crystal	system	theory	remark	result
V_SiH_4 complex near the SiO$_2$/Si$_{0.75}$Ge$_{0.25}$(110) interface with the Si$_{0.75}$Ge$_{0.25}$ strained to Si	d$_{int}$ = 2.9 Å (in Si$_{0.75}$Ge$_{0.25}$, from interface #1)	HSE06	one site in one model; includes a wider rearrangement of the stack; its rebonding leaves an atom further out short of a bond; not checked against measurements	binding energy (positive if bound) relative to 4 free H atoms (charge 0 before and after) 10.59 eV; binding energy (positive if bound) relative to 4 free H atoms (Fermi level at the VBM of Si0.75Ge0.25) 10.59 eV; binding energy (positive if bound) relative to 4 free H atoms (Fermi level at mid-gap of Si0.75Ge0.25) 10.59 eV
V_Si-4H complex near the Si$_4$O$_5$N$_2$/Si(001) interface	1.0 Å on the silicon side of interface no. 1	r2SCAN	one site in one model; its rebonding leaves an atom further out short of a bond; not checked against measurements	binding energy (positive if bound) relative to 4 free H atoms (charge +2 before and after) 10.96 eV
V_Si-4H complex near the Si$_3$N$_4$/Si(001) interface	3.8 Å on the silicon side of interface no. 1	HISS	one site in one model; not checked against measurements	binding energy (positive if bound) relative to 4 free H atoms (charge +1 before and after) 11.99 eV